Simulation summary

With PBEsol, we obtain for Pt6PbSb (platinum lead antimonide) in P4/mmm, tetragonal a DOS near EF (about ±0.2 eV) of 0.569 states/eV per atom. Calculations on AlPSe3 in R-3 (on the lattice of FePSe3) with LDA yield a DOS near EF (about ±0.2 eV) of 0.312 states/eV per atom. With PBEsol, we obtain for Hf2ZrNiSi4 (hafnium zirconium nickel silicide) in Pm, monoclinic (+1% [010] uniaxial strain) a DOS near EF (about ±0.2 eV) of 0.488 states/eV per atom, an E_strain of 0.682 meV per atom and a uniaxial stress (+ tensile, − compressive) of 1.187 GPa. With PBE, we obtain for InGaPSb in P3m1, trigonal a DOS near EF (about ±0.2 eV) of 0.168 states/eV per atom and a mean carrier speed at the Fermi energy of 3.424 10⁵ m/s. Calculations on Nb3TiN4 (niobium titanium nitride) in P-6m2, hexagonal (constrained to the Nb3VN4 lattice) with RPBE yield a DOS near EF (about ±0.2 eV) of 0.333 states/eV per atom. Calculations on Y2MnTiO6 (yttrium manganese titanium oxide) in P4/mmm, tetragonal with PBEsol yield a DOS near EF (about ±0.2 eV) of 0.310 states/eV per atom. Calculations on BiVAs2Cl2 in P-6m2 with PBE+D3(BJ) yield a DOS near EF (about ±0.2 eV) of 0.774 states/eV per atom, a spin polarization near the Fermi level of 55.83 % and a highest spin moment of any atom of 0.749 μB. Calculations on TaWSe3Te in P3m1, trigonal with PBE+D3(BJ) yield a DOS near EF (about ±0.2 eV) of 0.634 states/eV per atom, a direction-averaged Drude plasma frequency of 1.527 eV, a Drude plasma frequency for light polarized in the basal plane of 1.859 eV, an orientationally averaged ρλ figure of merit of 29.60 10⁻¹⁶ Ω m² and a basal-plane resistivity scaling figure of merit (ρ0λ) of 20.00 10⁻¹⁶ Ω m².